Computed values

Task: estimate the r2SCAN meta-GGA result for orthorhombic PbKIF₂ in Cmcm, orthorhombic.
Answer: mh* (∥ a) 0.64 m_e and mh* (∥ c) 0.86 m_e

Q: What does r2SCAN+rVV10 give for orthorhombic In₄AtBr₃ in Cmmm, orthorhombic?
A: The mh* (∥ c) is 0.20 m_e, the mh* (∥ a) is 0.20 m_e and the effective mass of holes in the b direction is 0.38 m_e.